| crystal | space group | theory | remark | energy relative to the composition-weighted average of InGaAl<sub>2</sub>O<sub>6</sub> and InScAl<sub>2</sub>O<sub>6</sub> in their Cm forms [meV per atom] |
|---|---|---|---|---|
| In2ScGaAl4O12 | P1 | DFT-PBE | doubtful: it includes the strain energy of another functional's geometry | 4.117 |